the reaction SiHBr2* → SiBr2* + H* on Si-terminated C54-TiSi2(111) was studied in harmonic transition-state theory on r2SCAN+rVV10//rev-vdW-DF2 (remark: the same calculation in rev-vdW-DF2 missed its lab check on barriers), where its log10 of the forward rate constant in s⁻¹ (200 °C) equals 10.4, its log10 of the forward rate constant in s⁻¹ (300 °C) equals 10.8, its log10 of the forward rate constant in s⁻¹ (400 °C) equals 11.1 and its log10 of the backward rate constant in s⁻¹ (300 °C, per site at unit coverages) equals 9.5. Mn migration by the vacancy mechanism in TiC [Fm-3m] (on C's site, paired with a vacancy of C) was studied in r2SCAN meta-GGA (remark: this method missed its lab check; a lower path may be missing), where its activation energy of diffusion at a fixed vacancy concentration equals 1.78 eV. Rh(acac)(CO)2 adsorbed on Rh(111) precovered with 10.2 O per nm² (1.57 nm² cell, acac: acetylacetonate) was studied in rev-vdW-DF2 (remark: this method missed its lab check on clean surfaces; it binds differently on the clean surface), where its change in adsorption energy from the clean surface (positive if weaker) equals 2.18 eV. Within ωB97M-V//ωB97X-D3(BJ), the gas-phase dissociative electron attachment e⁻ + In(O)Me → InO⁻ + CH3 (remark: not checked against measurements) is found to have a thermochemical threshold energy at 0 K of 0.05 eV. the reactant complex of the gas-phase protolysis Ir(acac)(cod) + HI → Ir(cod)I + Hacac (singlet; Hacac: acetylacetone (enol), acac: acetylacetonate, cod: 1,5-cyclooctadiene) was studied in ωB97X-D3(BJ), where its H-O distance (bond that the reaction forms) equals 2.62 Å and its H-O Mayer bond order (bond that the reaction forms) equals 0.00. Within r2SCAN+rVV10, the reaction Si-C + H2 → Si-H + H-C of one molecule with one Si-C bond in amorphous organosilicate dielectric (SiCOH) with a CH₂ bridge fraction of 0.25 (model composition Si₃₂C₁₆O₄₈H₃₂) (for one 1.88 Å Si–C bond selected for low transition-state energy, attacked Si coordinated by 1 O and 3 C, leaving C by 2 H and 2 Si, at 107°, 108° and 117° to the breaking bond) (remark: the glass is a bond-switching model) is found to have a zero-point correction to the energy of the molecule beside the bond before it reacts (relative to the free gas and the empty glass) of 0.10 eV and a zero-point correction to the reaction energy (from the free gas and the empty glass) of 0.29 eV. interstitial C at the Σ5 (210)[001] symmetric tilt grain boundary in L12 Al3Sc (0.89 solute atoms per nm²) was studied in LAK + Landauer transport (remark: the same calculation in r2SCAN missed its lab check on pure metals' clean boundaries), where its specific resistance added to the clean boundary's equals 0.26 fΩ m², its specific resistance equals 1.83 fΩ m², its mean electron reflection probability equals 51.3 % and its Landauer conductance per area equals 0.2799 ×10¹⁵ S/m². Within r2SCAN meta-GGA, GaAs (F-43m) with a substitutional tin concentration of 1.4×10²¹ cm⁻³ (6.25% of the gallium sublattice) (periodically repeated neutral dopants, lattice constants fixed at the undoped r2SCAN values, no SOC) (remark: not checked against measurements; the sampled k-points may miss some valleys) is found to have a Fermi level above the conduction band edge (undoped host with as many electrons in jellium) of 0.868 eV. Within LAK on r2SCAN geometries, an In atom (bonded to 5 O; 3.73 Å from the defect) at an O vacancy (charge +2; the missing O was bonded to 3 Ga; nearest metals Ga at 1.7 Å, Ga at 2.1 Å, Ga at 2.7 Å, Ga at 2.7 Å and In at 3.3 Å) in amorphous InGaZnO4 (cooled at 3 K/ps) (remark: such values missed their lab check, which had only other elements; a learned potential made the glass; includes a lasting rearrangement of the glass) is found to have a quadrupole coupling C_Q of ¹¹⁵In of -211 MHz. Within r2SCAN on HSE06 geometries, Si on Hf's site in HfO2 [Pca21] (charge +1, spin 1/2, about C1 symmetry, nucleus: Hf with 7 O at 2.00 to 2.72 Å, 2.72 Å from the atom with the most spin) (remark: the electron may be partly the host's own; the isotropic part lacks core polarization) is found to have an isotropic ¹⁷⁷Hf hyperfine coupling a of -5.20 MHz and an axial ¹⁷⁷Hf hyperfine coupling b (A∥ = a + 2b) of 0.19 MHz. A Si atom (bonded to 3 O at 1.70 to 1.74 Å; 1.7 Å from the defect's centre; 1.7 Å into the amorphous SiO2 from the interface) at an O vacancy (charge -1; spin moment 1 μB; 2.7 Å into the amorphous SiO2 from the interface) in a stack of SiO₂/Si₃N₄ interface was studied in HSE06 hybrid DFT (remark: one small model of the interface), where its intrinsic-atomic-orbital (IAO) charge of Si (ground state) equals 1.11 e. An O atom (bonded to 3 Ga; 2.51 Å from the defect) at an O vacancy (charge +2; the missing O was bonded to 4 Ga; nearest metals Ga at 2.1 Å, Ga at 2.2 Å, Ga at 2.3 Å, Ga at 2.4 Å and Ga at 3.3 Å) in a-Ga₂O₃ was studied in LAK on r2SCAN geometries (remark: such values missed their lab check; a learned potential made the glass), where its quadrupole coupling C_Q of ¹⁷O equals 5.52 MHz. Within r2SCAN-D4//ωB97X-D3(BJ), the SiOCl + Cl⁺ + 2e⁻ channel in the electron ionization of gas-phase SiOCl₂ (remark: not checked against measurements) is found to have a thermochemical threshold energy at 0 K of 17.26 eV. Within r2SCAN meta-GGA, selenium incorporated on the oxygen sublattice in monoclinic zirconium(IV) oxide [No. 14] (lowest-energy configuration for each charge state) (remark: the supercell may bias an open shell's anisotropy; not checked against measurements) is found to have a slope of the formation energy with tensile biaxial strain in the (001) plane (charge -1, Fermi level at the valence band top) of -366 meV/% and a slope of the formation energy with tensile strain under uniaxial stress along [100] (charge -1, Fermi level at the valence band top) of -62 meV/%. Within transition-state theory on rev-vdW-DF2//r2SCAN+rVV10, the reaction [C2H3O2]* + MoO2Cl2 → Cl* + [C2H3O2]MoO2Cl at a full inhibitor layer of acetic acid (bound by AcOH + OH* → C2H3O2* + H2O; 3.4 per nm²), less one molecule per cell, on amorphous SiO₂ with 4.1×10¹⁴ OH/cm² (lateral cell area 1.45 nm², under 10 Pa of gas) (remark: not checked against measurements; one patch of a glass that a learned potential made; the slab has a lower form; with estimated vibrations) is found to have a log10 of the net rate per site in s⁻¹, ignoring competing reactions (250 °C) of -8.5, a log10 of the net rate per site in s⁻¹, ignoring competing reactions (400 °C) of -6.7 and a log10 of the net rate per site in s⁻¹, ignoring competing reactions (550 °C) of -5.6. Within rev-vdW-DF2, W(110) with adsorbed CH₃CH₂I is found to have a shortest bond from adsorbate I to surface W of 2.83 Å, a C-H bond length within the adsorbate of 1.10 Å, a C-C bond length within the adsorbate of 1.50 Å and a C-I bond length within the adsorbate of 2.29 Å. one Cu atom on free-standing monolayer 1T-SnS2 with two S vacancies, one in each face and as close as they can be was studied in rev-vdW-DF2 on r2SCAN+rVV10 geometries (remark: the same calculation in r2SCAN+rVV10 missed its lab check), where its binding energy (at its deepest site, against the free atom, positive if bound) equals 3.02 eV, its energy relative to the free atom (at the transition state for passing through) equals -2.11 eV, its energy relative to an adatom on the pristine sheet (at its deepest site) equals -0.16 eV and its energy relative to an adatom on the pristine sheet (at the transition state for passing through) equals 0.75 eV. the reaction SiH3F* → SiH2F* + H* on Si-terminated tetragonal MoSi2(112) was studied in harmonic transition-state theory on rev-vdW-DF2 (remark: this method missed its lab check on barriers), where its log10 of the forward rate constant in s⁻¹ (200 °C) equals 8.9, its log10 of the forward rate constant in s⁻¹ (300 °C) equals 9.3, its log10 of the forward rate constant in s⁻¹ (400 °C) equals 9.6, its log10 of the backward rate constant in s⁻¹ (300 °C, per site at unit coverages) equals 1.2 and its log10 of the reaction probability per collision from the gas (300 °C) equals -3.2. Within rev-vdW-DF2//r2SCAN+rVV10, HF-adsorbed hydroxylated hexagonal La₂O₃(0001) (3.3 HF nm⁻², rearranged OH termination) (1.20 nm^2 surface supercell) (remark: a rebuilt layer, which a real surface needn't reach) is found to have a shift of the vacuum level from the unmodified surface (against the potential deep in the slab) of 0.36 eV. Within r2SCAN meta-GGA, beryllium incorporated on the aluminum sublattice in corundum (aluminum(III) oxide) (charge -1, atom: O with 3 Al at 1.78 to 1.87 Å, 2.5 Å from the defect) is found to have a Bader charge of O (ground state) of -1.65 e and a change in the Bader charge of O (from the perfect crystal) of 0.02 e. Within r2SCAN meta-GGA, a Zn atom (bonded to 4 O; 2.77 Å from the defect) at interstitial H (charge +1; as a hydroxyl; nearest metals Ga at 2.4 Å, Zn at 2.5 Å, Zn at 2.8 Å, Zn at 2.9 Å and Zn at 2.9 Å) in amorphous In-Ga-Zn oxide (In:Ga:Zn = 1:3:2) (remark: not checked against measurements; a learned potential made the glass; without the cell's charged background, about 0.2 eV higher per unit of positive charge; with the core hole its sign may differ) is found to have an initial-state Zn 1s binding-energy shift (relative to its element's mean in the defect-free film) of -0.12 eV and an initial-state Zn 1s binding-energy shift (relative to the same atom without the defect) of 0.11 eV. Within r2SCAN+rVV10, the reaction Ru(tmm)(CO)3 → Ru(tmm)(CO)2* + CO (Ru(tmm)(CO)3 = tricarbonyl(trimethylenemethane)ruthenium) on amorphous MoO₃ with 4.1 × 10¹⁴ OH/cm² (model of Mo native oxide) (simulation cell cross-section 1.46 nm²) (remark: its electronic state is in doubt; may be too low, as electrons probably enter the slab's coarsely sampled conduction band; one patch of a glass that a learned potential made) is found to have a Ru-O distance at the transition state (a bond that the reaction forms) of 2.40 Å, a Ru-C distance at the transition state (a bond that the reaction breaks) of 2.63 Å and a lower bound on the transition state's imaginary frequency of 118 cm-1. Within a collision-limit estimate on ωB97M-V//PBE0-D3(BJ), the gas-phase reaction Se(SMe)2 → Se(SMe) + SMe (remark: not checked against measurements) is found to have a log10 of an upper bound on the high-pressure rate constant in s⁻¹ (200 °C) of -3.8, a log10 of an upper bound on the high-pressure rate constant in s⁻¹ (300 °C) of 0.1 and a log10 of an upper bound on the high-pressure rate constant in s⁻¹ (400 °C) of 2.9. An O atom (bonded to 3 In and 1 Zn; 3.70 Å from the defect) at an O vacancy holding one H (charge -1; as H on metal; the missing O was bonded to 3 In and 1 Zn; nearest metals Zn at 1.6 Å, In at 2.1 Å, In at 2.2 Å, In at 3.6 Å and In at 3.7 Å) in amorphous mixed oxide of indium, gallium and zinc in the atomic proportions 4:1:1 was studied in HSE06 on r2SCAN geometries (remark: such values missed their lab check; a learned potential made the glass; it may ionize in a larger cell; metals trap two of the electrons, and in HSE06 such forms are almost never as stable as charge +1; includes a lasting rearrangement of the glass), where its quadrupole coupling C_Q of ¹⁷O equals -3.34 MHz. ferromagnetic Ni(100) with one Ni atom at a depth of 5.2 Å replaced by Ge was studied in RPBE on rescaled rev-vdW-DF2 geometries (remark: the same calculation in rev-vdW-DF2 missed its lab check on pure metals), where its substitution energy (Ge taken from solid Ge, Ni returned to ferromagnetic solid Ni) equals -0.79 eV. O on N's site in beta-Si3N4 [P63/m] (on the N site with 3 Si neighbours at a mean 1.74 Å, net spin 1 μB at charge -2 and 0 μB at charge -3, in a metastable form at charge -3) was studied in HSE06 hybrid DFT (remark: it has rearranged away from the named sites; one charge is never the lowest (negative U); such values missed their lab check), where its emission width at 0 K (hole capture at charge -3) equals 0.62 eV. Within r2SCAN meta-GGA, an O atom (bonded to 1 In and 3 Zn; 2.68 Å from the defect) at interstitial H (charge +1; as a hydroxyl; nearest metals Zn at 2.4 Å, Zn at 2.5 Å, Zn at 2.6 Å, Zn at 2.6 Å and Zn at 2.7 Å) in indium zinc oxide (amorphous, 1 In per 5 Zn) (remark: such values missed their lab check; a learned potential made the glass; includes a lasting rearrangement of the glass) is found to have a quadrupole coupling C_Q of ¹⁷O of 4.31 MHz and a field-gradient asymmetry η of 0.47. Within r2SCAN+rVV10//rev-vdW-DF2, the (10-11) surface of WAl5 [P6322] (outer planes as cut: Al/W/Al/W at depths of 0.0/0.3/0.6/0.9 Å) (remark: not checked against measurements) is found to have a work function of 4.37 eV. Within HSE06 on r2SCAN+rVV10 geometries, the (101̄0) 180° domain wall in wurtzite Zn₀.₉₁₇Cd₀.₀₈₃O (inversion boundary IDB* with zigzag structure, one sample of random alloy disorder on 216 sites) (remark: not checked against measurements) is found to have a wall energy of 129 mJ/m² and a mean barrier for the wall to move one step, held flat of 241 mJ/m². Within DFT (PBEsol), Gd-doped tetragonal (P42/nmc) HfO₂ with Gd on 6.25% of cation sites and compensating vacancies on 1.56% of O sites (on a (001) polar-phase template at +3% epitaxial strain, in its own energetically favored orientation, one Hf₃₀Gd₂O₆₃ quasirandom configuration) (remark: the same calculation in r2SCAN+rVV10 missed its lab check; the tetragonal cell is distorted, and is tetragonal only on average) is found to have a mean static permittivity (at fixed strain) of 28.3, a static permittivity normal to the film (at fixed strain, with its fourfold axis in the film's plane) of 28.3, a lowest principal static permittivity (at fixed strain) of 18.2, a middle principal static permittivity (at fixed strain) of 28.0 and a highest principal static permittivity (at fixed strain) of 38.6. BiReO₄ [No. 63] (relaxed using the r2SCAN functional, a the shortest axis and b the longest) was studied in r2SCAN+SOC, where its ballistic conductance per area (across the (001) plane) equals 0.256 ×10¹⁵ S/m², its ballistic conductance per area (across the (100) plane) equals 0.387 ×10¹⁵ S/m², its ballistic conductance per area (across the (010) plane) equals 0.0509 ×10¹⁵ S/m², its ballistic conductance per area (across the (110) plane) equals 0.378 ×10¹⁵ S/m², its ballistic conductance per area (across the (101) plane) equals 0.419 ×10¹⁵ S/m² and its ballistic conductance per area (across the (011) plane) equals 0.241 ×10¹⁵ S/m². diffusion of the pair of substitutional Cl and a vacancy on Ni sites in bulk CsCl-type NiAl was studied in DFT (PBEsol) (remark: not checked against measurements), where its migration barrier equals 2.79 eV.